{"compound": "gold mercury lead telluride (Au2HgPbTe4)", "space_group": "I-42m, #121", "method": "OFR2", "formation energy per atom [eV atom⁻¹]": -0.07}
{"compound": "Zn2HgSe2Te", "space_group": "Cm", "method": "r2SCAN meta-GGA", "remark": "without LO-TO splitting", "highest optical phonon frequency at Γ [cm^-1]": 210}
{"compound": "Ti4Pt4Pb3Si", "space_group": "Amm2", "method": "WC", "remark": "doubtful: it includes the strain energy of another functional's geometry", "formation energy per atom [eV atom⁻¹]": -0.62}
{"compound": "BSi2P", "space_group": "I-42d, #122", "method": "DFT (PBEsol)", "lowest q = 0 optical phonon frequency ν_opt (minus sign if imaginary) [cm^-1]": 195.7}
{"compound": "calcium scandium nitride (Ca2ScN3)", "space_group": "Immm, #71", "method": "DFT-LDA", "formation energy per atom [eV atom⁻¹]": -1.43}
{"compound": "cesium gold iodide (Cs3Au2I)", "space_group": "P4/mmm, #123", "method": "SevenNet-0 (machine-learned potential)", "remark": "without LO-TO splitting", "highest optical phonon frequency at Γ [cm^-1]": 61}
{"compound": "nickel copper antimonide (NiCuSb2)", "space_group": "P-3m1, #164", "system": "+2% isotropic strain within the (11-20) plane", "method": "rev-vdW-DF2", "calculated band gap [eV]": 0.00}
{"compound": "scandium copper aluminum oxide (ScCu3Al2O6)", "space_group": "P-3m1, #164", "method": "SCAN", "calculated band gap [eV]": 2.17}